Computed values

Task: estimate the r2SCAN result for Cu3GaCr8Se16 in R3m, #160.
Answer: electrons per atom (filled shells, Cu 3d) 9.7, band centre from the Fermi level (filled shells, Cu 3d) -2.10 eV, electrons per atom (filled shells, Ga 4s) 1.1, band centre from the Fermi level (filled shells, Ga 4s) -7.98 eV, electrons per atom (filled shells, Ga 4p) 1.7 and electrons per atom (filled shells, Cr 3d) 4.7

Q: What does r2SCAN+rVV10 give for La4OsPtBr2 in P2/m, #10?
A: The electrons per atom (filled shells, La 5d) is 2.0, the band centre from the Fermi level (filled shells, La 5d) is -2.42 eV, the electrons per atom (filled shells, La 4f) is 0.2, the band centre from the Fermi level (filled shells, La 4f) is -2.31 eV, the electrons per atom (filled shells, Os 5d) is 7.1 and the band centre from the Fermi level (filled shells, Os 5d) is -2.05 eV.

Task: estimate the r2SCAN result for Sc4GeSbSe2 in P2/m, #10.
Answer: electrons per atom (filled shells, Sc 3d) 1.8, band centre from the Fermi level (filled shells, Sc 3d) -2.84 eV, electrons per atom (filled shells, Ge 4s) 1.5, band centre from the Fermi level (filled shells, Ge 4s) -8.62 eV, electrons per atom (filled shells, Ge 4p) 3.4 and band centre from the Fermi level (filled shells, Ge 4p) -2.14 eV

Q: What does r2SCAN give for Sc2CoAgC in P4/mmm?
A: The electrons per atom (filled shells, C 2p) is 3.5 and the band centre from the Fermi level (filled shells, C 2p) is -3.80 eV.

Task: estimate the r2SCAN+rVV10 result for La6AsS5 in C2/m, #12.
Answer: electrons per atom (filled shells, La 5d) 2.0, electrons per atom (filled shells, La 4f) 0.2, band centre from the Fermi level (filled shells, La 4f) -2.45 eV, electrons per atom (filled shells, As 4s) 1.4, band centre from the Fermi level (filled shells, As 4s) -10.69 eV and electrons per atom (filled shells, As 4p) 3.7

Task: estimate the r2SCAN+U result for Mn2FeGaO6 in P1, #1.
Answer: electrons per atom (filled shells, Ga 4p) 0.7, band centre from the valence band top (filled shells, Ga 4p) -5.37 eV, electrons per atom (filled shells, O 2p) 5.1 and band centre from the valence band top (filled shells, O 2p) -4.10 eV

Q: What does r2SCAN give for La2Rh4GaSn3 in P-4m2, #115?
A: The electrons per atom (filled shells, Sn 5p) is 2.6 and the band centre from the Fermi level (filled shells, Sn 5p) is -3.05 eV.

Task: estimate the r2SCAN+U result for CsTlNpBr6 in P-31c, #163.
Answer: electrons per atom (filled shells, Np 5f) 3.8, band centre from the valence band top (filled shells, Np 5f) -1.10 eV, electrons per atom (filled shells, Br 4p) 5.4 and band centre from the valence band top (filled shells, Br 4p) -1.31 eV

Task: estimate the r2SCAN result for Yb3Rh4Ge13 in Pm-3n, #223.
Answer: electrons per atom (filled shells, Yb 5d) 2.1, band centre from the Fermi level (filled shells, Yb 5d) -4.75 eV, electrons per atom (filled shells, Yb 4f) 13.7, band centre from the Fermi level (filled shells, Yb 4f) -0.38 eV, electrons per atom (filled shells, Rh 4d) 8.3 and band centre from the Fermi level (filled shells, Rh 4d) -3.39 eV

Task: estimate the r2SCAN+rVV10 result for MgIn2S4 in I-42m, #121.
Answer: electrons per atom (filled shells, In 5s) 0.9, band centre from the valence band top (filled shells, In 5s) -5.88 eV, electrons per atom (filled shells, In 5p) 1.5, electrons per atom (filled shells, S 3p) 4.8 and band centre from the valence band top (filled shells, S 3p) -1.76 eV

Task: estimate the r2SCAN+U+rVV10 result for K2AgMoBr6 in R-3m, #166.
Answer: electrons per atom (filled shells, K 3p) 6.0, band centre from the valence band top (filled shells, K 3p) -13.09 eV, electrons per atom (filled shells, Ag 4d) 9.9, band centre from the valence band top (filled shells, Ag 4d) -2.27 eV, electrons per atom (filled shells, Mo 4d) 4.7 and band centre from the valence band top (filled shells, Mo 4d) -2.72 eV

Task: estimate the r2SCAN+rVV10 result for NaLa2InSe4 in P2/m, #10.
Answer: electrons per atom (filled shells, La 5d) 1.7, electrons per atom (filled shells, La 4f) 0.2, band centre from the valence band top (filled shells, La 4f) -2.32 eV, electrons per atom (filled shells, In 5s) 1.9, band centre from the valence band top (filled shells, In 5s) -3.20 eV and electrons per atom (filled shells, In 5p) 1.0

Task: estimate the r2SCAN+U+rVV10 result for CH7ClCuN2O6 in Pnma.
Answer: electrons per atom (filled shells, Cu 3d) 9.3, band centre from the valence band top (filled shells, Cu 3d) -3.11 eV, electrons per atom (filled shells, C 2p) 1.9, band centre from the valence band top (filled shells, C 2p) -6.49 eV, electrons per atom (filled shells, O 2p) 4.7 and band centre from the valence band top (filled shells, O 2p) -3.76 eV

Task: estimate the r2SCAN result for Sc6As2P3Se in C2/m, #12.
Answer: electrons per atom (filled shells, P 3p) 4.1, band centre from the Fermi level (filled shells, P 3p) -3.19 eV, electrons per atom (filled shells, Se 4p) 4.8 and band centre from the Fermi level (filled shells, Se 4p) -4.53 eV

Task: estimate the r2SCAN+rVV10 result for Cs3KS4 in Immm, #71.
Answer: electrons per atom (filled shells, Cs 5p) 6.0, band centre from the valence band top (filled shells, Cs 5p) -8.50 eV, electrons per atom (filled shells, K 3p) 6.0, band centre from the valence band top (filled shells, K 3p) -14.33 eV, electrons per atom (filled shells, S 3p) 4.9 and band centre from the valence band top (filled shells, S 3p) -2.09 eV

Q: What does r2SCAN+rVV10 give for C3H7N11O2 in Cc, #9?
A: The electrons per atom (filled shells, N 2p) is 3.2 and the band centre from the valence band top (filled shells, N 2p) is -5.33 eV.

Q: What does r2SCAN give for Co2S3 in Pbcn?
A: The electrons per atom (filled shells, Co 3d) is 7.7, the band centre from the valence band top (filled shells, Co 3d) is -2.42 eV, the electrons per atom (filled shells, S 3p) is 4.5 and the band centre from the valence band top (filled shells, S 3p) is -4.64 eV.

Q: What does r2SCAN give for Y3AlSi2 in Pnma, #62?
A: The electrons per atom (filled shells, Y 4d) is 2.1, the band centre from the Fermi level (filled shells, Y 4d) is -1.84 eV, the electrons per atom (filled shells, Al 3p) is 2.2, the band centre from the Fermi level (filled shells, Al 3p) is -3.37 eV, the electrons per atom (filled shells, Si 3p) is 3.1 and the band centre from the Fermi level (filled shells, Si 3p) is -2.52 eV.

Task: estimate the r2SCAN result for Y4MgZn in P4/mmm, #123.
Answer: electrons per atom (filled shells, Y 4d) 2.3, band centre from the Fermi level (filled shells, Y 4d) -1.07 eV, electrons per atom (filled shells, Zn 3d) 9.9 and band centre from the Fermi level (filled shells, Zn 3d) -7.18 eV

Task: estimate the r2SCAN+U result for (NH4)2NaCrF6 in Fm-3m, #225.
Answer: electrons per atom (filled shells, Cr 3d) 3.9, band centre from the valence band top (filled shells, Cr 3d) -2.03 eV, electrons per atom (filled shells, N 2p) 4.2, band centre from the valence band top (filled shells, N 2p) -7.83 eV, electrons per atom (filled shells, H 1s) 0.4 and band centre from the valence band top (filled shells, H 1s) -7.84 eV

Task: estimate the r2SCAN result for beta-K2SO4-type Cs2SeO4.
Answer: electrons per atom (filled shells, Cs 5p) 5.9, band centre from the valence band top (filled shells, Cs 5p) -5.91 eV, electrons per atom (filled shells, Se 4p) 1.4, band centre from the valence band top (filled shells, Se 4p) -4.57 eV, electrons per atom (filled shells, O 2p) 5.0 and band centre from the valence band top (filled shells, O 2p) -1.55 eV

Task: estimate the r2SCAN+rVV10 result for C18H14ClN3O3 in P-1.
Answer: electrons per atom (filled shells, C 2p) 2.6, band centre from the valence band top (filled shells, C 2p) -5.10 eV, electrons per atom (filled shells, H 1s) 0.6, band centre from the valence band top (filled shells, H 1s) -6.40 eV, electrons per atom (filled shells, O 2p) 4.5 and band centre from the valence band top (filled shells, O 2p) -4.43 eV

Q: What does r2SCAN give for YSc2MgIn4 in R-3m, #166?
A: The electrons per atom (filled shells, In 5p) is 2.4 and the band centre from the Fermi level (filled shells, In 5p) is -2.67 eV.

Task: estimate the r2SCAN result for LiNbO3-type ZnGeO3 in R3c.
Answer: electrons per atom (filled shells, O 2p) 5.1 and band centre from the valence band top (filled shells, O 2p) -2.98 eV